Calculated properties

trigonal ordered In₀.₅Ga₀.₅As₀.₅Sb₀.₅(11-20) (space group No. 156), 6.5 Å slab
functional: DFT-HSE06
ionization energy: 5.41 eV

Fe₂CuAl₃ intermetallic, (110)-oriented slab, approximately 8 Å thick, with Au on the outermost Cu sites
functional: DFT-PBEsol
mean nearest-neighbour distance: 2.455 angstrom
thickness d from the bottommost to the topmost atom: 6.800 angstrom
distance from a substituted site to the nearest host atom in the film: 2.577 angstrom

triclinic Zn₄Hg₂STe₅ (space group No. 1), copper-on-zinc substitution (site 4 of 4), 1 of 12 replaced
functional: PET-OMat-S+D3(BJ) (machine-learned potential)
energy of substitution: 0.99 eV

YbZnPb intermetallic, (10-10)-oriented slab, slab thickness of about 8 Å
functional: DFT-r2SCAN
density of electronic states g(E) within roughly 0.2 eV on either side of the Fermi level: 0.550 states/eV per atom

CaBiO2I (space group Cmcm), (110) surface, 15.7 Å film
functional: DFT-HSE06
computed direct band gap: 4.003 eV

MnGeSe4 (space group P2/m), sheet, 2 layers
functional: r²SCAN+rVV10
density of electronic states g(E) within roughly 0.2 eV on either side of the Fermi level: 0.191 states/eV per atom
spin polarization P close to the Fermi level: 6.22 %
largest on-site spin moment: 3.205 μ_B

AlNaP₂Se₆, neutral aluminum vacancy in a sheet, 40-atom host supercell
functional: DFT-HSE06
computed largest gap near EF: 2.278 eV
net μ_spin per cell: 3 μ_B
largest on-site spin moment: 0.246 μ_B

tetragonal ordered Cd₀.₂Hg₀.₈S (space group No. 82)
functional: DFT-r2SCAN
volume per atom: 26.0 A^3/atom

monoclinic niobium iron palladium antimonide Nb₈Fe₂PdSb₄ (space group No. 5), hafnium-on-niobium substitution, 1 of 16 replaced
functional: mTASK
density of electronic states g(E) within roughly 0.4 eV on either side of the Fermi level: 0.617 states/eV per atom

WZ indium monoarsenide, aluminum-on-indium substitution, Al doping level: 12.5%
functional: DFT-HSE06
a-axis length: 4.271 angstrom
unit-cell parameter c: 7.015 angstrom
average distance from the impurity site to the 4 nearest atoms: 2.503 angstrom
lattice volume change on a per-atom basis: -2.713 %

orthorhombic In₃CuAu₂Y₂Ca (space group No. 38)
functional: DFT (LDA)
density of electronic states g(E) within roughly 0.2 eV on either side of the Fermi level: 0.417 states/eV per atom

tetragonal RuSn₂ intermetallic (space group No. 140), calcium-on-tin substitution, 1 of 16 replaced
functional: DFT-PBEsol
density of electronic states g(E) within roughly 0.4 eV on either side of the Fermi level: 0.678 states/eV per atom